crystal & space group & functional & bulk modulus [GPa] \\
\hline
CaCu2AsSb & P3m1 & PET-OMat-S (machine-learned potential) & 55 \\
lithium trichlorostannate (LiSnCl3) & Pm, No. 6 & SOGGA & 14 \\